Simulation summary

Within linear response in r2SCAN, Ti$_3$C$_2$As (P6$_3$/mmc, no. 194) is found to have a λ$_{ep}$ of 0.86.

Within an optimally tuned hybrid with spin-orbit coupling, Ag$_2$HgSiSe$_4$ (I$\bar{4}$2m, no. 121) is found to have a theoretical electronic band gap of 1.17 eV.